Formula & Case & Method & Remark & Result \\
\hline
a-In-Ga-O (cation ratio In:Ga = 1:5) & O atom (bonded to 3 Ga; 3.52 Å from the defect) at interstitial H (charge -1; as a hydroxyl; nearest metals Ga at 2.3 Å, Ga at 2.8 Å, Ga at 2.8 Å, Ga at 2.8 Å and Ga at 3.2 Å) & LAK on r2SCAN geometries & such values missed their lab check; a learned potential made the glass; the structure isn't a minimum in HSE06; metals trap two of the electrons, and in HSE06 such forms are almost never as stable as charge +1 & ¹⁷O quadrupole coupling constant (C_Q) 5.27 MHz \\
amorphous In-Ga-Zn oxide (In:Ga:Zn = 1:4:1) & O atom (bonded to 3 Ga and 1 Zn at 1.85 to 2.20 Å), defect-free, quenched sample 5 & HSE06 on r2SCAN geometries & such values missed their lab check; a learned potential made the glass & ¹⁷O quadrupole coupling constant (C_Q) 4.08 MHz \\
amorphous In-Ga-Zn-O (In:Ga:Zn = 3:2:1) & O atom (bonded to 2 In and 1 Ga; 3.27 Å from the defect) at an O vacancy holding one H (charge +1; as H on metal; the missing O was bonded to 2 In and 1 Ga; nearest metals Ga at 1.8 Å, In at 2.2 Å, In at 2.3 Å, In at 3.6 Å and Ga at 3.7 Å) & DFT-r2SCAN & such values missed their lab check; a learned potential made the glass & ¹⁷O quadrupole coupling constant (C_Q) 5.57 MHz; η (EFG) 0.24 \\
a-In-Ga-O (cation ratio In:Ga = 2:1) & O atom (bonded to 2 In and 2 Ga; 3.05 Å from the defect) at interstitial H (charge -1; as H on metal; nearest metals Ga at 1.7 Å, In at 1.9 Å, In at 2.9 Å, In at 3.2 Å and Ga at 3.6 Å) & LAK on r2SCAN geometries & such values missed their lab check; a learned potential made the glass; usually not the lowest form at this charge & ¹⁷O quadrupole coupling constant (C_Q) -1.73 MHz \\